First-principles data

Q: What does DFT-HSE06 give for ZnLu2BaO5 in Immm, orthorhombic?
A: The volume per atom is 13.4 Å^3/atom.

Task: estimate the DFT-r2SCAN result for Al2EuH8 in I-4, tetragonal.
Answer: calculated smallest valence-to-conduction band separation at the same k-point 0.86 eV

Q: What does DFT-HSE06 give for TaHoSr2O6 in P21/c, monoclinic?
A: The volume per atom is 14.0 Å^3/atom.

Q: What does DFT-PBE give for TaTiSb in I4/mmm, tetragonal?
A: The formation energy is -0.32 eV per atom.